formula, symmetry, case, theory, remark, isotropic hyperfine coupling constant of ⁵⁹Co [MHz], anisotropic ⁵⁹Co hyperfine parameter b (A∥ = a + 2b) [MHz]
monoclinic ZrO2, P21/c, "Co on Zr's site, charge +2, spin 5/2, about C1 symmetry, nucleus: Co with 6 O at 1.73 to 2.18 Å, part of the defect and with the most spin", PBEsol on HSE06 geometries, "transition-metal guests' couplings missed their lab check; a lower, rearranged state exists; the ground state is unsure; another electronic state than HSE06's; the orbital term is left out, and may be large", -56.7, -14.1
hexagonal La2O3, P-3m1, "Co on La's site, charge +2, spin 3, about Cs symmetry, nucleus: Co with 4 O at 1.79 to 1.84 Å, part of the defect and with the most spin", HSE06, "transition-metal guests' couplings missed their lab check; a lower, rearranged state exists; the orbital term is left out, and may be large", -122, -2.23